Task: estimate the LDA result for MoSe₈W₃ (P-6m2) (+2.4% biaxial strain in the (0001) plane, other dimensions held).
Answer: calculated minimum vertical band gap 1.023 eV

Task: estimate the LDA result for HfSe₄Ti (P2/m) (at 4 GPa).
Answer: DOS within ~0.2 eV of EF 0.258 states/eV per atom

Task: estimate the vdW-DF result for PdRuSc₂ (Fm-3m).
Answer: DOS within ~0.2 eV of EF 0.397 states/eV per atom and mean Fermi velocity ⟨vF⟩ 4.686 10⁵ m/s

Q: What does GGA-PBEsol give for GaS₆Sb₂Sc (Pm) (remark: without LO-TO splitting)?
A: The maximum zone-center phonon frequency (no LO-TO splitting) is 366 cm⁻¹.